Calculated properties

formula & symmetry & case & functional & remark & result \\
\hline
Co₄GaGe₃ & Pmc2₁, no. 26 & pressure: 6 GPa & MS2 & - & density of states within about 0.4 eV of the Fermi level 0.673 states/eV per atom \\
Ta₃WC₄ & P2/m, no. 10 & - & RPBE & - & density of states within about 0.4 eV of the Fermi level 0.344 states/eV per atom \\
TaNbVN3 & P3m1 & at 8 GPa & PBE & - & density of states within about 0.4 eV of the Fermi level 0.292 states/eV per atom \\
MoTi3V2N6 & Pmm2 & on the lattice of ZrTi3V2N6 & LDA & - & density of states within about 0.4 eV of the Fermi level 0.621 states/eV per atom \\
Ti₃Mo₃Si₅ & Cm, no. 8 & pressure: 6 GPa & revTPSS & - & density of states within about 0.4 eV of the Fermi level 0.632 states/eV per atom \\
W2NbCrN4 & P3m1 & +2% biaxial strain in the (0001) plane & PBEsol & - & density of states within about 0.4 eV of the Fermi level 0.506 states/eV per atom; energy relative to the unstrained cell 17.38 meV/atom; mean in-plane stress, positive in tension 13.80 GPa \\
FeCd₁₃ & C2/m, no. 12 & - & r2SCAN & - & density of states within about 0.4 eV of the Fermi level 0.322 states/eV per atom; spin polarisation near the Fermi level -13.97 %; largest spin moment on one atom 2.637 μB \\
NbZr₂TiO₈ & P-4m2, no. 115 & - & PW91 & doubtful & density of states within about 0.4 eV of the Fermi level 0.306 states/eV per atom; spin polarisation near the Fermi level 37.01 % \\
Ag2Tl2AsCl & Pmn21 & +1% uniaxial strain along [001] & RPBE & - & density of states within about 0.4 eV of the Fermi level 0.122 states/eV per atom \\
AuCu₂Sn₃ & Cm, no. 8 & -1.5% equibiaxial strain in (001) & PBE & - & density of states within about 0.4 eV of the Fermi level 0.375 states/eV per atom; energy relative to the unstrained cell 3.215 meV/atom; mean in-plane stress, positive in tension -1.768 GPa \\
eta-MgZn2 & P63/mmc & - & r2SCAN & doubtful & density of states within about 0.4 eV of the Fermi level 0.245 states/eV per atom \\
Ta₂ZrTiO₈ & Pmm2, no. 25 & - & SCAN & doubtful & density of states within about 0.4 eV of the Fermi level 0.502 states/eV per atom; spin polarisation near the Fermi level 27.39 % \\
AuCu₉Ga₂ & P3m1, no. 156 & - & PBE & doubtful & density of states within about 0.4 eV of the Fermi level 0.322 states/eV per atom \\
LuSbAs & C2, no. 5 & - & PBE & - & density of states within about 0.4 eV of the Fermi level 0.275 states/eV per atom \\
Ta₂ReMoSe₈ & P3m1, no. 156 & - & vdW-DF-cx & - & density of states within about 0.4 eV of the Fermi level 0.530 states/eV per atom; spin polarisation near the Fermi level 5.00 %; largest spin moment on one atom 0.345 μB \\
HfMo2N3 & P-6m2 & - & RPBE & - & density of states within about 0.4 eV of the Fermi level 0.401 states/eV per atom \\